DFT results

Compound	Space group	Method	Remark	Net magnetic moment [μB per atom]
BaK2SiTe4	#114	r2SCAN+rVV10	-	0.00
Li2CsSb	#59	r2SCAN+rVV10	-	0.00
ordered RhCd0.125Zn0.875Sb	#166	r2SCAN+rVV10	-	0.00
Al2MgNa4GeO8	#7	r²SCAN	-	0.00
RuSc2SrGe	#129	r²SCAN	-	0.00
ordered Ta0.5Nb0.5N	#44	r²SCAN	-	0.00
ordered Hg0.5Cd0.5	#194	r2SCAN+rVV10	-	0.00
Zr2ScC3	#12	GGA-PBEsol	-	0.00
Pt2Ni	#164	r²SCAN	-	0.00
TiMo2B2	P4/mbm	r²SCAN	-	0.00
Ni2CoTa	#139	r²SCAN	-	0.00
Mg8FeMo15O32	R-3m	r2SCAN+U	-	0.04
ordered ReGa0.5Al0.5	#99	r²SCAN	-	0.00
RhMg2Cs2Sb3O12	#81	GGA-PBEsol	-	0.00
Al15AgO24	#146	r²SCAN	the magnetic order is undecided	0.05
Ti36Si17BiN18	P-6m2	r²SCAN	-	0.00
ZnScGaO4	P2/m	r²SCAN	-	0.00
Sn5AlBeHg6Cu11Te24	#1	HSE	-	0.00
Al3AuLa	#107	r²SCAN	-	0.00
HfBaP2	#166	r²SCAN	-	0.00
Ni3PdB2	Fmm2	r²SCAN	-	0.00
Y2Ca3S6	#12	r²SCAN	-	0.00
NaB6	P6/mmm	r²SCAN	-	0.00
KZr5O2N4	R-3m	r²SCAN	-	0.00
Sr11Pb4Ti10O35	I4	r²SCAN	-	0.00
MgYLiSe3	#12	r2SCAN+rVV10	-	0.00
AlCu3Pd6	#11	r²SCAN	-	0.00
Ca6AlP5	P63/mcm	r²SCAN	-	0.00
Zr5Ru4Si	P4/mmm	r²SCAN	-	0.00
CrO(PO4)	P4/n	r²SCAN	-	0.14
Ag3LiO4	#14	r²SCAN	-	0.00
Sn2Te5	#12	r2SCAN+rVV10	-	0.00